Computed values

* amorphous silicon oxycarbide with 9% C and no H (modelled as Si42C10O64), reaction Si-O + H2S → Si-SH + H-O of one molecule with one Si-O bond, at one 1.66 Å bond picked as typical, with the attacked Si bonded to 3 O and 1 C, and the leaving O to 2 Si at an angle of 129° to the bond: transition-state theory on r2SCAN+rVV10 (remark: not checked against measurements; the glass is a bond-switching model; rough, as the saddle's unstable mode wasn't resolved; a higher saddle may lie on the way; no tunnelling or back reaction) pre-exponential factor including the ZPE term at 900 °C (log10 of the value in s⁻¹) 10.0
* amorphous indium-gallium oxide (1:2 In:Ga), O atom (bonded to 2 In and 1 Ga; 2.52 Å from the defect) at an O vacancy with two H 3.5 and 4.1 Å away (charge 0; as two H on metals; the missing O was bonded to 1 In and 2 Ga; the metals nearest to the vacant site are Ga at 2.0 Å, In at 2.0 Å, Ga at 2.3 Å, In at 3.0 Å and In at 3.5 Å): LAK on r2SCAN geometries (remark: such values missed their lab check; a learned potential made the glass) ¹⁷O C_Q 4.67 MHz
* GaSb in F-43m, under a constant hydrostatic tension of 2 GPa, in tension along [111], other stresses relaxed, stress and strain counted from the hydrostatic state: r²SCAN Ga-Sb bond length (most elongated bond of this type) under a tensile strain of 0% 2.694 Å, Ga-Sb bond length (most elongated bond of this type) under a tensile strain of 1% 2.711 Å, Ga-Sb bond length (most elongated bond of this type) under a tensile strain of 2.5% 2.740 Å, Ga-Sb bond length (most elongated bond of this type) under a tensile strain of 5% 2.792 Å, Ga-Sb bond length (most elongated bond of this type) under a tensile strain of 7.5% 2.854 Å, Ga-Sb bond length (most elongated bond of this type) under a tensile strain of 10% 2.924 Å
* gaseous SiHF, name: fluorosilylene: G0W0@ωB97X-D3(BJ)//ωB97X-D3(BJ) BE of occupied level 1 (levels counted from the highest, degeneracies grouped) 9.8 eV, BE of occupied level 2 (levels counted from the highest, degeneracies grouped) 14.7 eV, BE of occupied level 3 (levels counted from the highest, degeneracies grouped) 16.0 eV, BE of occupied level 4 (levels counted from the highest, degeneracies grouped) 16.3 eV, BE of occupied level 5 (levels counted from the highest, degeneracies grouped) 18.8 eV
* Ir(100): cyclo[CCCH₂CH₂CCCHCH]* → cyclo[CCCH₂CHCCCHCH]* + H*: rev-vdW-DF2 (remark: not checked against measurements) energy change of the surface reaction, each species adsorbed on its own -0.08 eV
* amorphous In-Ga oxide (In:Ga = 1:5), Ga atom (bonded to 5 O; 3.82 Å from the defect) at interstitial H (charge +1; as a hydroxyl; nearest metals Ga at 2.3 Å, Ga at 2.5 Å, In at 2.5 Å, Ga at 2.6 Å and Ga at 3.0 Å): r²SCAN (remark: not checked against measurements; a learned potential made the glass; without the cell's charged background, about 0.2 eV higher per unit of positive charge; with the core hole its sign may differ) initial-state Ga 1s binding energy relative to the average for gallium in the defect-free film -0.47 eV, Ga 1s binding energy shift in the initial-state approximation, relative to the same atom without the defect 0.01 eV
* gaseous Ru(PH3), name: (phosphine)ruthenium: binary-encounter-Bethe (BEB) theory on G0W0 levels//ωB97X-D3(BJ) (remark: not checked against measurements; a species has a lower, rearranged form) total ionization cross section at an incident electron energy of 8 eV 0.731 Å², total ionization cross section at an incident electron energy of 10 eV 2.10 Å², total ionization cross section at an incident electron energy of 12 eV 3.49 Å², total ionization cross section at an incident electron energy of 15 eV 5.64 Å², total ionization cross section at an incident electron energy of 20 eV 8.64 Å², total ionization cross section at an incident electron energy of 30 eV 12.1 Å²
* single Co adatom on a coherently strained Pt bilayer on a substrate of Ru(0001): r2SCAN+rVV10 (remark: not checked against measurements; the adatom is metastable, as it's lower once it enters or rearranges the surface; the added element's arrangement is assumed) hopping barrier along the easiest diffusion direction 0.160 eV
* Ga3AlP4 in P-43m, C on Ga's site, an ordered alloy: r2SCAN with HSE06 band edges (remark: a charge may not be stable; such peaks were too low in GaN; this method missed its lab check on levels) vertical emission energy for radiative hole capture by the 0 state 0.69 eV
* clean Au(111) surface after uptake of 20.6 O atoms/nm², cell area 0.87 nm²: RPBE//r2SCAN+rVV10 (remark: a rebuilt layer, which a real surface needn't reach; r2SCAN+rVV10 missed its lab check on level shifts) WF 6.53 eV, work function change upon surface modification 1.53 eV
* ZnO in the flat-layer P6_3/mmc-type hexagonal structure (planarity imposed), with Li on 8.33% and Y on 8.33% of cation sites, 0 GPa, Zn₄₀Li₄Y₄O₄₈ quasirandom supercell, single configuration: r2SCAN+rVV10 (remark: not checked against measurements) cell length a 3.446 Å, c lattice parameter 4.512 Å
* Be-doped rock-salt CaO (1 Be replacing Ca in 16 formula units), at zero stress: HSE06 on r2SCAN+rVV10 geometries (remark: not checked against measurements) E − [0.937 E(rs-CaO) + 0.063 E(wz-BeO)] 119.7 meV per formula unit
* hydrogen-terminated silicon (110) with one Si-H bond per top-layer atom, etch step (*Si)SiF3 + HCl(g) → *SiH + SiClF3(g) (HCl breaking the last Si-Si back bond; once the site has reacted with 2 HF), in-plane cell area of 1.25 nm²: transition-state theory on HSE06-D3(BJ)//r2SCAN+rVV10 with a ωB97M-V cluster correction (remark: r2SCAN+rVV10 missed its lab check on barriers; a lower path may exist) base-10 logarithm of the reaction rate in s⁻¹ per unoccupied site, starting from the gaseous reactant at 1 Torr and 25 °C -44.2, base-10 logarithm of the reaction rate in s⁻¹ per unoccupied site, starting from the gaseous reactant at 1 Torr and 250 °C -24.1, base-10 logarithm of the reaction rate in s⁻¹ per unoccupied site, starting from the gaseous reactant at 1 Torr and 600 °C -13.3, log10 k (k in s⁻¹, reaction from the adsorbed state, 25 °C) -38.0, log10 k (k in s⁻¹, reaction from the adsorbed state, 250 °C) -17.0
* rutile (titanium dioxide), F–Al complex (F(O)–Al(Ti)), charge -1, spin 1/2, about C1 symmetry, nucleus: Ti with 6 O at 1.88 to 2.06 Å, 2.89 Å from the atom with the most spin: r2SCAN on HSE06 geometries (remark: hardly checked against measurements for such a metal; much of the isotropic part may be the PAW potential's error; the orbital term is left out, and may be large; in a test radical the isotropic part was over 25% off the all-electron value) isotropic HFCC of titanium-47 0.46 MHz
* SiO₂(101) (α-cristobalite, 4.9 single silanols/nm²), band of the O-H stretch of weakly hydrogen-bonded OH bonded to Si (one mode per cell) at the reacting site before the step O-HfCl3* + tBuOH → O-HfCl2(OtBu)* + HCl (earlier: HfCl4 binds at O-H and loses Cl as HCl), simulation cell of 1.6 nm²: rev-vdW-DF2 (remark: such values missed their lab check in r2SCAN+rVV10) harmonic vibrational frequency 3642 1/cm
* Br-precovered Mo(321) (6.3 Br per nm²) with adsorbed HCOO, A = 1.11 nm²: r2SCAN+rVV10//rev-vdW-DF2 (remark: the same calculation in rev-vdW-DF2 missed its lab check on clean surfaces) reaction energy to form it from the gases H₂O, CH₄ and H₂ 0.77 eV, ΔE_ads relative to the clean surface (positive = weaker adsorption) 1.16 eV